First-principles data

* BaSrZnAl(11-20) (R3m), 6.7-Å-thick slab: DFT-r2SCAN γ_surf 0.59 J/m2
* CrAl3 (I4/mmm), antimony replacing chromium, substitution level 1/8: DFT-PBEsol ΔE_sub 2.79 eV
* Ru2Sn3Pb (Fmm2): DFT-HSE06 cell volume per atom 19.8 Å3/atom
* La2Ni4GeP3 (Cmm2), selenium replacing phosphorus (site 3 of 3), substitution level 1/9: DFT-PBEsol ΔE_sub 0.53 eV
* Y2Au(010) (Pnma), 14.7-Å-thick slab: HISS vacuum work function 3.27 eV
* Ca2InBi5 (I4/mmm): DFT-r2SCAN a 7.156 Å, cell length c 9.401 Å
* SrRuCoAs2 (I-4m2), Ba substituting for Sr, 1 in 5: SCAN+rVV10 (remark: doubtful: it includes the strain energy of another functional's geometry) ΔE_sub -0.05 eV
* ordered Hf0.8Zr0.2C(100) (I4/m), 14.6-Å-thick slab: DFT-PBEsol vacuum work function 3.75 eV
* Mg3BeGe4P8 (C2): MACE-MPA-0 (machine-learned potential) ΔHf -0.27 eV per atom
* Y3RuAu2 (P4/mmm), (110) surface, 9.8 Å film: DFT-r2SCAN mean NN distance 2.914 Å, separation of the film's two opposite outermost atomic planes 7.593 Å, shortest nearest-neighbor distance 2.758 Å
* CaAlSi(100) (I4_1md), 8.4-Å-thick slab: DFT-r2SCAN calculated energy band gap 0.00 eV; vs experiment: bulk CaAlSi (phase not stated): band gap = 0 eV (a metal, no gap)
* Ba2YPdO6 (Fm-3m), scandium replacing yttrium, substitution level 1/4: r2SCAN+SOC ΔE_sub 0.07 eV
* W4SiSe7 (Cm), far pair: DFT-r2SCAN (remark: doubtful: it includes the strain energy of another functional's geometry) defect–defect interaction energy (negative if attractive) 0.086 eV
* ScBiSb2Se6 (Cm), nanosheet, 2 monolayers: DFT (LDA) (remark: doubtful) valence band maximum below the vacuum level 5.09 eV
* RbLiZnO2 (C2/m): DFT-r2SCAN a 10.84 Å, unit cell dimension b 3.379 Å, cell length c 8.400 Å
* MgY2HfO6 (R3), Se substituting for O (site 1 of 2), 1 in 24: DFT-PBEsol (remark: doubtful: two programs disagree under PBEsol) ΔE_sub 5.32 eV
* Cs2Hg3Sn2S8 (P-1), gallium replacing mercury (3-fold site), substitution level 1/6: MACE-MPA-0 (machine-learned potential) ΔE_sub -1.47 eV
* NiPdSi (P-62m): MACE-MPA-0 (machine-learned potential) bulk modulus B0 169 GPa
* WMo2Se4Te2, sulfur replacing selenium (site 2 of 4) in a sheet, substitution level 1/12: DFT-HSE06 calculated largest gap near EF 1.753 eV, calculated energy separation between the highest filled and lowest empty states 1.753 eV
* LaPtAs(110) (I4_1md), 7.4-Å-thick slab: WC (remark: doubtful: the gap is so narrow that the bands may be crossed or inverted) calculated energy band gap 0.04 eV
* NbCr2Pd9 (P4/mmm), neutral palladium antisite on the niobium site, supercell of 48 atoms: EV93 near-Fermi-level density of states (DOS, window half-width ≈ 0.4 eV) 1.033 states/eV per atom, spin polarization near the Fermi level 40.80 %, total spin moment ms of the cell 24.21 μ_B, largest local spin magnetic moment μ_spin 3.203 μ_B
* Ba2SrCaSe4 (P2/m), neutral interstitial barium, supercell of 32 atoms: DD-r2SCANH (remark: doubtful: the moment doesn't fit the electron count, so bands are partly filled on this k-mesh) calculated largest gap near EF 2.549 eV, calculated energy separation between the highest filled and lowest empty states 0.000 eV, total spin moment ms of the cell 1 μ_B, largest local spin magnetic moment μ_spin 0.138 μ_B
* Nb4MoGe3 (I4/mcm): DFT-HSE06 near-Fermi-level density of states (DOS, window half-width ≈ 0.4 eV) 0.467 states/eV per atom
* Ni3AuC (Pm-3m), gallium replacing gold, substitution level 1/8: DFT-r2SCAN (remark: doubtful: it includes the strain energy of another functional's geometry) ΔE_sub -1.43 eV
* Ti2TaGe2(100) (P4/mbm), 13.5-Å-thick slab: DFT-PBEsol γ_surf 2.57 J/m2
* Zr2CoS4 (Cm), (010) surface, 8.9 Å film: DFT-PBEsol mean NN distance 2.308 Å, separation of the film's two opposite outermost atomic planes 7.678 Å, shortest nearest-neighbor distance 2.112 Å
* LaCuO3(100) (P2_1/c), 12.8-Å-thick slab: DFT-HSE06 calculated smallest direct gap 2.831 eV
* Mo5Ge3C (P6_3/mcm), neutral germanium vacancy, supercell of 36 atoms: DFT-r2SCAN near-Fermi-level density of states (DOS, window half-width ≈ 0.4 eV) 0.749 states/eV per atom
* In2PAs (Pmn21), (110) surface, 8.2 Å film: DFT-HSE06 calculated smallest direct gap 1.399 eV
* In2GaBAs4 (Pmm2), neutral O interstitial, 32-atom cell, from the pure elements: BLYP (remark: doubtful: it includes the strain energy of another functional's geometry) formation energy E_f -2.07 eV
* Pt2GeSi (Pmc21), neutral Pt vacancy (site 1 of 4), 32-atom cell, from the pure elements: DFT-r2SCAN formation energy E_f 1.41 eV
* Au3TaSe4 (P-43m): WC (remark: doubtful: it includes the strain energy of another functional's geometry) ΔHf -0.27 eV per atom